Calculated properties

tetragonal Ba2O6ScTa (P4/mmm), P4/mmm configuration, 67% heteroatomic pairs by PW91 => ΔE relative to the Pmm2 configuration -34.85 meV per atom
hexagonal CaH9Re (P63/mmc) by PET-OMat-S+D3(BJ) (machine-learned potential) (remark: without LO-TO splitting) => highest optical phonon frequency at Γ 2113 cm⁻¹
AlVN2H (P-6m2), +1% biaxial strain in the (0001) plane by PET-OMat-S (machine-learned potential) => cell volume per atom 9 Å³ per atom
rhombohedral ordered Ba0.5Sr0.5HfO3 (R3m) by GW (G₀W₀@PBEsol) => theoretical energy band gap 5.3 eV